DFT results

r²SCAN predicts that B13C3N12 (P-6, No. 174) has a net magnetization of 0.0 μB/atom.

r²SCAN gives LuFe4P2 (P42/mnm) a net magnetization of 1.5 μB/atom.

r²SCAN+rVV10 gives ordered Rb0.5Li0.5InF3 (R3m, No. 160) a net magnetization of 0.0 μB/atom.

r²SCAN predicts that double perovskite La2MgHfO6 has a net magnetization of 0.0 μB/atom.

r²SCAN predicts that PbBi2O6 (P-31m, No. 162) has a net magnetization of 0.0 μB/atom.

r²SCAN predicts that La12PuIr5O36 (P-1) has a net magnetization of 0.1 μB/atom.

r²SCAN gives Hf8N (P-3m1, No. 164) a net magnetization of 0.0 μB/atom.

r²SCAN predicts that Nb3VWReB4 (Pm, No. 6) has a net magnetization of 0.0 μB/atom.

r²SCAN+U+rVV10 predicts that BaMoO4 (Ia-3d, No. 230) has a net magnetization of 0.0 μB/atom.

optB86b-vdW predicts that PbBi2O4 (P-4) has a net magnetization of 0.0 μB/atom.

HSE06+D3 gives Rb2(NO2)Br (Amm2, No. 38) a net magnetization of 0.0 μB/atom.

HSEsol predicts that Pb7NiAl16Se16S16 (P2, No. 3) has a net magnetization of 0.0 μB/atom.